Simulation summary

Task: estimate the an optimally tuned hybrid result for lithium tetrafluoroborate [I4_1/a].
Answer: calculated band gap 15.31 eV

Q: What does r²SCAN+U give for LiCrMo2O8 [C2/m] (element: Li)?
A: The mean binding energy of the Li is 4.65 eV per atom, the mean voltage for removing all the Li is 4.65 V, the swelling with the Li, against the emptied crystal is -3.1 %, the energy above rivals with all the Li removed is 82 meV per atom and the mean voltage of taking out all its Li is 4.65 V.